Within LDA, the cesium lithium niobium oxide CsLiNb<sub>2</sub>O<sub>6</sub> [R3] (remark: doubtful: this method may have relaxed the cell to another structure than the given one) is found to have a calculated E<sub>g</sub> of 3.83 eV. Within LDA, beryllium selenate (BeSeO<sub>4</sub>) [I-4] (constrained to the BeSO<sub>4</sub> lattice) is found to have a calculated E<sub>g</sub> of 4.16 eV. Na2PtH6 [Fm-3m] (+3% biaxial strain in the (001) plane, other dimensions held) was studied in HSE06@PBE, where its calculated E<sub>g</sub> equals 4.47 eV. strontium titanium oxide (SrTiO<sub>3</sub>) [P4mm] was studied in GW (G₀W₀@PBE), where its calculated E<sub>g</sub> equals 3.39 eV. Measurements on SrTiO3 (Pm-3m) find a band gap of 3.2 eV (298 K).